DFT results

Q: What does PET-OMat-S (machine-learned potential) give for HfMo3C2N2 in R-3m (remark: without LO-TO splitting)?
A: The highest phonon wavenumber at q = 0 (without LO–TO splitting) is 648 cm^-1.

Q: What does hybrid DFT (HSE06) give for Hf<sub>4</sub>Si<sub>2</sub>CN in P-3m1, trigonal (remark: without LO-TO splitting)?
A: The highest phonon wavenumber at q = 0 (without LO–TO splitting) is 607 cm^-1.